* Mo(CH3)Cl(ads) → MoCl(ads) + CH3(ads) on Mo(321): RPBE//rev-vdW-DF2 (remark: this method puts whole depositions too far uphill) reaction energy at infinite separation of the adsorbed species -0.53 eV
* the reaction CH3C(C)C(C)CH2* → CH3C(C)C(C)CH* + H* on Ru(10-11): RPBE//rev-vdW-DF2 (remark: not checked against measurements) reaction energy at infinite separation of the adsorbed species 0.12 eV
* CoH(PF3)2(ads) → CoH(PF3)(ads) + PF3(ads) on CoSi2(111) with Si termination: RPBE//rev-vdW-DF2 (remark: this method puts whole depositions too far uphill) reaction energy at infinite separation of the adsorbed species -1.00 eV
* the reaction IrCp(CO)2* → Ir(CO)2* + (Cp)* on Ir(111): optB88-vdW//rev-vdW-DF2 (remark: this method puts whole depositions too far uphill) reaction energy at infinite separation of the adsorbed species -0.23 eV
* otherwise clean Si(001)-2×1 with in-plane strain ε∥ = +1.5%, reaction SiH2* → SiH* + H* (decomposition of an adsorbed fragment; the group's H moves to a surface Si atom that is bonded to its site) bridging neighbouring atoms of two dimers in one row (Si and Si), A = 2.44 nm² per surface cell: HSE06-D3(BJ)//r²SCAN+rVV10 (remark: not checked against measurements; a bare dimer is flat rather than buckled in some state; on this stretched face a flat dimer may be lower) ΔE to the best-site product found -0.38 eV
* C2H5(ads) → CH3(ads) + CH2(ads) on NiSi2(111) with Si termination: optB88-vdW//rev-vdW-DF2 (remark: not checked against measurements) reaction energy at infinite separation of the adsorbed species 0.45 eV
* elementary step CHCHCHCHC* → CHCHCHC* + CH* on the Ru/Si-terminated (110) surface of RuSi in the CsCl structure type: RPBE//rev-vdW-DF2 (remark: not checked against measurements; the surface itself rearranges) reaction energy at infinite separation of the adsorbed species 1.12 eV
* the reaction cyclo[CH(CH3)CH2CH2CH2CH2]* → cyclo[C(CH3)CH2CH2CH2CH2]* + H* on Rh(211): RPBE//rev-vdW-DF2 (remark: not checked against measurements) reaction energy at infinite separation of the adsorbed species 0.01 eV
* amorphous SiO2 with 4.1 OH per nm², reaction [C5H13O2Si]* + Mo(PhEt)2 → [C5H13O2Si]Mo(PhEt)* + PhEt (Mo(PhEt)2 = bis(ethylbenzene)molybdenum) at a full inhibitor layer of trimethoxy(propyl)silane (bound by Si(nPr)(OMe)3 + H* → SiC5H13O2* + CH4O; 2.8 per nm²), 1.45 nm² cell: r²SCAN+rVV10 (remark: not checked against measurements; one patch of a glass that a learned potential made; the slab has a lower form) reaction energy from the separated reactants to the separated products 1.92 eV
* reaction Al(Cp)* → Al* + (Cp)* on Al/Co-terminated CoAl(110): RPBE//rev-vdW-DF2 (remark: this method puts whole depositions too far uphill) reaction energy at infinite separation of the adsorbed species 1.15 eV
* the reaction MoO2I2* → MoO2I* + I* on Si-terminated hexagonal MoSi2(10-11): RPBE//rev-vdW-DF2 (remark: this method puts whole depositions too far uphill; the surface itself rearranges) reaction energy at infinite separation of the adsorbed species -0.54 eV
* RhCl(CO)2* + AlH3* → AlH3Cl* + Rh(CO)2* on RhAl(110) (Al/Rh termination): optB88-vdW//rev-vdW-DF2 (remark: this method puts whole depositions too far uphill) reaction energy at infinite separation of the adsorbed species -1.02 eV
* reaction ScHCp2* + H* → ScCp2* + H2* on Al/Sc-terminated Al3Sc(111): r²SCAN+rVV10//rev-vdW-DF2 (remark: this method puts whole depositions too far uphill) reaction energy at infinite separation of the adsorbed species 0.64 eV
* dissociation of adsorbed SiH3SiH2SiH2 into adsorbed SiH2SiH2 and SiH3 on Si-terminated C49 TiSi2(021) (lattice parameters a < c < b): rev-vdW-DF2 (remark: not checked against measurements) reaction energy at infinite separation of the adsorbed species -1.41 eV
* SiHOH(ads) → SiOH(ads) + H(ads) on Si-terminated Mo5Si3(110): RPBE//rev-vdW-DF2 (remark: not checked against measurements) reaction energy at infinite separation of the adsorbed species -0.28 eV
* the reaction AlClI2* → AlClI* + I* on Al-terminated Al3Ta(110): rev-vdW-DF2 (remark: this method puts whole depositions too far uphill) reaction energy at infinite separation of the adsorbed species 0.33 eV